Computed values

formula  symmetry  system  theory  remark  isotropic ⁹¹Zr HFCC [MHz]
baddeleyite (ZrO₂)  -  interstitial O (Oᵢ), charge -1, spin 1/2, about C1 symmetry, nucleus: Zr with 8 O at 2.07 to 2.36 Å, 2.21 Å from the atom with the most spin  PBEsol on HSE06 geometries  this charge is never the stable one; the isotropic part is numerically unsure by about 3 MHz; the isotropic part lacks core polarization  11.1
diamond cubic Si  Fd3̄m  interstitial Zr atom (Zrᵢ), charge +2, spin 1, about C3v symmetry, nucleus: Zr with 10 Si at 2.52 to 2.85 Å, part of the defect and with the most spin  DD-PBE0 on HSE06 geometries  hardly checked against measurements for such a metal; much of the isotropic part may be the PAW potential's error; the isotropic part is numerically unsure by about 3 MHz; the orbital term is left out, and may be large; the isotropic part lacks core polarization  26.2
HfZrO4  Pc  Al on Zr's site next to a vacancy of O, polar orthorhombic phase, Hf and Zr in alternate (001) planes, charge +2, spin 1/2, on the O site with 2 Hf and 2 Zr at a mean 2.19 Å, about C1 symmetry, nucleus: Zr with 7 O at 2.04 to 2.51 Å, 2.51 Å from the atom with the most spin  PBEsol on HSE06 geometries  the isotropic part is numerically unsure by about 3 MHz; the isotropic part lacks core polarization  4.47
zircon-type ZrSiO₄  -  Si vacancy (V_Si), charge -3, spin 1/2, about Cs symmetry, nucleus: Zr with 8 O at 2.06 to 2.27 Å, 2.06 Å from the atom with the most spin  r2SCAN on HSE06 geometries  this charge is never the stable one; the isotropic part is numerically unsure by about 3 MHz; the isotropic part lacks core polarization; in a test radical the isotropic part was over 25% off the all-electron value  2.79
alpha-Al₂O₃  -  Al-site Zr (Zr_Al), charge 0, spin 1/2, about C1 symmetry, nucleus: Zr with 6 O at 1.99 to 2.19 Å, part of the defect and with the most spin  DD-PBE0 on HSE06 geometries  hardly checked against measurements for such a metal; much of the isotropic part may be the PAW potential's error; the isotropic part is numerically unsure by about 3 MHz; the orbital term is left out, and may be large; the isotropic part lacks core polarization  169
alpha-quartz SiO₂  P3₂21  Si-site Zr paired with a Si vacancy (Zr_Si–V_Si), charge -1, spin 1/2, about C1 symmetry, nucleus: Zr with 6 O at 1.96 to 2.42 Å, part of the defect, 2.42 Å from the atom with the most spin  r2SCAN on HSE06 geometries  the isotropic part is numerically unsure by about 3 MHz; the isotropic part lacks core polarization; in a test radical the isotropic part was over 25% off the all-electron value  4.21